Computed values

Calculations on CoPt2Ni3 (P3m1) with DFT-PBEsol yield a bulk modulus of 244 GPa.
With DFT-HSE06, we obtain for In<sub>Bi</sub> in Ni<sub>5</sub>GaBi intermetallic (P4/mmm, no. 123) (1 out of 4) a density of states within about 0.4 eV of the Fermi level of 0.430 states/eV per atom.
With PET-OMat-S (machine-learned potential), we obtain for the (100) face of Np<sub>2</sub>Rh<sub>2</sub>In intermetallic (P4/mbm, no. 127) (7.5 Å slab) a surface energy of 1.29 J/m².
With HSE06+D3(BJ), we obtain for Sn<sub>As</sub> (site 1 of 3) in ScAs<sub>3</sub>S<sub>6</sub> (P2<sub>1</sub>/m, no. 11) (1 out of 12) (remark: doubtful: it includes the strain energy of another functional's geometry) a substitution energy of -0.23 eV.
Calculations on neutral V<sub>Ta</sub> (site 1 of 2) in Ta<sub>3</sub>W<sub>2</sub>N<sub>5</sub> (tantalum tungsten nitride) (P-6m2, no. 187) (supercell size: 40 atoms, reference: pure elements) with DFT-PBEsol yield a defect formation energy of 1.58 eV.
Calculations on neutral Ca<sub>Rh</sub> in Ca<sub>2</sub>RhN<sub>2</sub> (calcium rhodium nitride) (I4/mmm, no. 139) (supercell size: 25 atoms, reference: pure elements) with DFT-PBEsol yield a defect formation energy of 0.26 eV.
With DFT (LDA), we obtain for the (11-20) face of CsHgBiF<sub>6</sub> (cesium mercury bismuth fluoride) (P312, no. 149) (12.5 Å slab) an ionization potential of 6.58 eV.
Calculations on Y2Co2Ga (C2/c) with DFT-PBEsol yield a density of states within about 0.4 eV of the Fermi level of 0.842 states/eV per atom, a spin polarisation near the Fermi level of -4.49 %, a shear modulus (Hill average) of 39.25 GPa, a Young's modulus (Hill average) of 104.2 GPa, a largest spin moment on one atom of 0.200 μB and a Poisson's ratio (Hill average) of 0.327.
With DFT-r2SCAN, we obtain for the (10-10) face of ZrNiAuAl intermetallic (P-3m1, no. 164) (7.4 Å slab) a surface energy of 2.13 J/m².
With DFT-r2SCAN, we obtain for the (11-20) face of Ir<sub>2</sub>CoZn intermetallic (R3m, no. 160) (5.4 Å slab) a net moment of 0.73 μB per atom.
Calculations on Pt<sub>5</sub>Pd intermetallic (P4/mmm, no. 123) with PBEsol+DMFT yield a largest lasting moment of a d shell in the paramagnet of 0.079 μB, a largest instantaneous moment of a d shell of 0.747 μB and a mass enhancement of the quasiparticles of 1.016.
Calculations on neutral V<sub>Nb</sub> (next to 6 Nb, 5 Si and 4 Ti) in Ti<sub>5</sub>Nb<sub>5</sub>Si<sub>6</sub> (titanium niobium silicide) (Cm, no. 8) (supercell size: 48 atoms, reference: pure elements) with DFT-r2SCAN yield a defect formation energy of 3.15 eV.
With DFT-HSE06, we obtain for Co<sub>4</sub>Ru<sub>3</sub>Ni intermetallic (P-4m2, no. 115) a density of states within about 0.4 eV of the Fermi level of 0.403 states/eV per atom, a spin polarisation near the Fermi level of -25.50 % and a largest spin moment on one atom of 2.114 μB.
Calculations on the (110) face of Ti<sub>6</sub>C<sub>5</sub> (titanium carbide) (C2/m, no. 12) (4.4 Å slab) with DFT-HSE06 (remark: doubtful: it includes the strain energy of another functional's geometry) yield a surface energy of 3.15 J/m².
Calculations on Al<sub>Co</sub> in B2 CoSi (1 out of 16) with DFT-r2SCAN yield a lattice constant a of 2.778 Å, a mean distance from the doped site to its 8 nearest neighbours of 2.497 Å and a change in volume per atom of 1.620 %.
With WC, we obtain for the (010) face of Mg<sub>8</sub>Au<sub>3</sub>Bi<sub>2</sub> intermetallic (Cmmm, no. 65) (7.3 Å slab) a density of states within about 0.2 eV of the Fermi level of 0.450 states/eV per atom.